Simulation summary

- hexagonal Au4CuAl5 (P-6m2, hexagonal): DFT (PBEsol) average DOS within approximately ±0.2 eV of the Fermi level 0.397 states/eV per atom